a-HfO2 (6.7 OH/nm²) bearing O-Ru(C6H6)(chd·H)* formed by O-H* + Ru(C6H6)(chd) → O-Ru(C6H6)(chd·H)*, reaction Ru(C6H6)(chd·H)* + H2 → RuH(C6H6)(chd·H)* + H* (with that H on an atom that held the fragment), 1.19 nm² cell
functional: HSE06-D3(BJ)//r2SCAN+rVV10
remark: not checked against measurements; one patch of a glass that a learned potential made
reaction energy (from the separated reactants to the adsorbed products): 0.32 eV

pristine Pt(111), reaction MoO2(acac)2 → C10H13MoO6* + H* (by C-H scission; MoO2(acac)2 = bis(acetylacetonato)dioxomolybdenum), 1.67 nm² cell
functional: rev-vdW-DF2//r2SCAN+rVV10
remark: r2SCAN+rVV10 missed its lab check on barriers; its electronic state is in doubt
activation barrier (from the adsorbed state): 0.74 eV
transition-state energy (relative to the separated reactants): -1.01 eV

pristine Ru(0001), reaction [C8H18O3P]* + Ru(tmm)(CO)3 → [C8H18O3P]Ru(tmm)(CO)2* + CO (Ru(tmm)(CO)3 = tricarbonyl(trimethylenemethane)ruthenium) at a full inhibitor layer of octylphosphonic acid (bound by OctPO3H2 → PC8H18O3* + ½ H2; 5.7 per nm²), less one molecule per cell,, 1.57 nm² cell, gas at 10 Pa
functional: transition-state theory on rev-vdW-DF2//r2SCAN+rVV10
remark: not checked against measurements; from a constrained structure, not a true saddle; the reference layer relaxed to a lower form; with estimated vibrations
log10 of the rate constant of the reaction from the adsorbed state in s⁻¹ (250 °C): -34.2

methyl-terminated amorphous SiO2 with residual OH (2.8 Si-CH3 and 1.4 OH per nm²), a model of SiOCH, (1,3-cyclohexadiene)(methylcyclopentadienyl)iridium adsorbed, 1.45 nm² cell, gas at 10 Pa
functional: transition-state theory on r2SCAN+rVV10
remark: not checked against measurements; one patch of a glass that a learned potential made; the slab may have a lower form
log10 of the equilibrium fractional coverage by the intact molecule, ignoring reactions (250 °C): -7.1

pristine W(110), reaction MoO2(acac)2 → C10H13MoO6* + H* (by C-H scission; MoO2(acac)2 = bis(acetylacetonato)dioxomolybdenum) at a full inhibitor layer of bis(dimethylamino)dimethylsilane (bound by SiMe2(NMe2)2 → SiC4H12N* + C2H6N*; 1.3 per nm²), 1.48 nm² cell, gas at 10 Pa
functional: transition-state theory on r2SCAN+rVV10
remark: not checked against measurements; the inhibitors move aside, over an unknown barrier; with estimated vibrations
log10 of the prefactor of the reaction from the adsorbed state in s⁻¹ (250 °C): 13.1

amorphous Al2O3 with 7.2 OH per nm², reaction O-[C3H9Si]* + MoO2(acac)2 → O-MoO(acac)2(O[C3H9Si])* (MoO2(acac)2 = bis(acetylacetonato)dioxomolybdenum) at a full inhibitor layer of (dimethylamino)trimethylsilane (bound by SiMe3(NMe2) + H* → SiC3H9* + C2H7N; 2.7 per nm²), less one molecule per cell,, 1.11 nm² cell
functional: ωB97M-V//r2SCAN+rVV10
remark: not checked against measurements; an unconfirmed saddle; crowded by its periodic images; one patch of a glass that a learned potential made; the slab has a lower form
activation barrier (from the adsorbed state): 2.55 eV

amorphous MoO3 with 4.1 OH per nm² (a model of molybdenum's native oxide), reaction O-H* + Ru(tmm)(CO)3 → O-Ru(CO)3(tmm·H)* (Ru(tmm)(CO)3 = tricarbonyl(trimethylenemethane)ruthenium) at a full inhibitor layer of pyridine (bound by pyridine → C5H4N* + H*; 2.0 per nm²), less one molecule per cell,, 1.46 nm² cell, gas at 10 Pa
functional: transition-state theory on rev-vdW-DF2//r2SCAN+rVV10
remark: not checked against measurements; a structure isn't fully relaxed; from a constrained structure, not a true saddle; one patch of a glass that a learned potential made; with estimated vibrations
Arrhenius activation energy of the reaction from the adsorbed state (250 °C): 0.67 eV
log10 of the rate constant of the reaction from the adsorbed state in s⁻¹ (250 °C): 6.7
log10 of the reverse rate constant in s⁻¹ (250 °C): 5.6
log10 of the forward rate per site in s⁻¹, ignoring the reverse reaction (250 °C): -1.4

bare TiN(100) surface, bis(ethylcyclopentadienyl)ruthenium adsorbed on a full inhibitor layer of 1-octanethiol (bound by OctSH → C8H17S* + ½ H2; 5.6 per nm²), less one molecule per cell,, 1.78 nm² cell, gas at 10 Pa
functional: transition-state theory on optB88-vdW//r2SCAN+rVV10
remark: not checked against measurements; the reference layer relaxed to a lower form; with estimated vibrations
log10 of the equilibrium fractional coverage by the intact molecule, ignoring reactions (250 °C): -7.5

pristine Cu(111), reaction RuO4 → RuO3* + O* at a full inhibitor layer of octylphosphonic acid (bound by OctPO3H2 → PC8H18O3* + ½ H2; 5.4 per nm²), 1.48 nm² cell, gas at 10 Pa
functional: transition-state theory on r2SCAN+rVV10
remark: not checked against measurements; a higher saddle may lie on the way; the inhibitors move aside, over an unknown barrier; the product can fall back, so it assumes a further step that takes 1 s; with estimated vibrations
log10 of the net rate per site in s⁻¹, ignoring competing reactions (150 °C): -10.9
log10 of the net rate per site in s⁻¹, ignoring competing reactions (250 °C): -11.2
log10 of the net rate per site in s⁻¹, ignoring competing reactions (350 °C): -11.3

pristine Mo(110), reaction ZnEt2 → C4H9Zn* + H* (by C-H scission; ZnEt2 = diethylzinc) at a full inhibitor layer of butanethiol (bound by BuSH → C4H9S* + ½ H2; 5.9 per nm²), less one molecule per cell,, 1.54 nm² cell
functional: r2SCAN+rVV10
remark: not checked against measurements; other bonds change too; the top may be a constrained point on the way into the layer
transition-state energy (relative to the separated reactants): -0.37 eV
shift of the transition-state energy by the inhibitor (inhibited less uninhibited surface, each at its best site): 1.35 eV

Si0.5Ge0.5(100) whose mixed Si-Ge dimers bear OH on Si and H on Ge, on alternating sides of the row, MoCl5 adsorbed on a full inhibitor layer of (dimethylamino)trimethylsilane (bound by SiMe3(NMe2) + H* → SiC3H9* + C2H7N; 3.3 per nm²), less one molecule per cell,, 1.22 nm² cell
functional: optB88-vdW//r2SCAN+rVV10
remark: not checked against measurements; an electron may have moved between the precursor and the surface; one random arrangement of the alloy
molecular adsorption energy (negative if bound): -1.31 eV

native cobalt oxide, modelled as wurtzite CoO(0001) with 5.7 bridging OH/nm², reaction O-H* + HfCp2Me2 → O-Hf(C5H5)2Me* + CH4 (HfCp2Me2 = bis(cyclopentadienyl)dimethylhafnium), 1.40 nm² cell
functional: r2SCAN+rVV10
remark: this method missed its lab check on barriers; an approximate top, which may be no true saddle; the saddle covers only part of the step
activation barrier (from the adsorbed state): 0.47 eV
transition-state energy (relative to the separated reactants): -0.39 eV

amorphous Ta2O5 surface bearing 4.7 OH groups per nm², reaction SiMe3(NMe2) → SiMe3* + NMe2* (SiMe3(NMe2) = (dimethylamino)trimethylsilane), 1.27 nm² cell, gas at 10 Pa
functional: transition-state theory on HSE06-D3(BJ)//r2SCAN+rVV10
remark: r2SCAN+rVV10 missed its lab check on sticking probabilities; one patch of a glass that a learned potential made; the slab has a lower form; with estimated vibrations
log10 of the rate constant of the reaction from the adsorbed state in s⁻¹ (250 °C): 3.4

silicon (100) surface, 2×1 dimer reconstruction, with one chlorine atom on each dimer atom, reaction Mo(PhEt)2 → Mo(PhEt)* + PhEt (Mo(PhEt)2 = bis(ethylbenzene)molybdenum), 1.18 nm² cell
functional: rev-vdW-DF2//r2SCAN+rVV10
remark: r2SCAN+rVV10 missed its lab check on barriers; a lower path may exist; a structure isn't fully relaxed; from a constrained structure, not a true saddle; its electronic state is in doubt
transition-state energy (relative to the separated reactants): 1.14 eV

(0001)-oriented hexagonal La2O3 with a hydroxyl-terminated surface carrying 10.0 OH sites per nm², reaction C4H9S* + H* → BuSH at a full inhibitor layer of butanethiol (bound by BuSH + OH* → C4H9S* + H2O; 5.8 per nm²), 1.20 nm² cell
functional: transition-state theory on HSE06-D3(BJ)//r2SCAN+rVV10
remark: r2SCAN+rVV10 missed its lab check on layers' densities and losses; the slab has a lower form; the surface has many forms, and lower ones may exist
Arrhenius activation energy of the forward reaction (250 °C): 0.80 eV
log10 of the rate constant of the forward reaction in s⁻¹ (250 °C): 5.1
log10 of the reverse rate constant in s⁻¹ (250 °C): 12.1
Arrhenius activation energy of desorption of the gaseous product (250 °C): 0.83 eV
log10 of the rate constant of desorption of the gaseous product in s⁻¹ (250 °C): 9.9

Cu native-oxide surrogate, Cu2O(100) with 5.6 bridging OH per square nanometer, reaction O-H* + MoO2(acac)2 → O-MoO2(acac)* + Hacac (MoO2(acac)2 = bis(acetylacetonato)dioxomolybdenum), 1.43 nm² cell, gas at 10 Pa
functional: transition-state theory on rev-vdW-DF2//r2SCAN+rVV10
remark: this method missed its lab check on sticking probabilities; a lower path may exist; crowded by its periodic images; the saddle covers only part of the step
Arrhenius activation energy of the reaction from the adsorbed state (250 °C): 0.59 eV
log10 of the rate constant of the reaction from the adsorbed state in s⁻¹ (250 °C): 7.3
log10 of the reaction probability per collision (250 °C): -3.2